Simulation summary

When HfCu5Al7 (Imm2) is calculated with r2SCAN, the bulk modulus K is 132 GPa.

When BaAgScTe3 (P21/m) is calculated with r²SCAN+rVV10, the bulk modulus K is 39 GPa.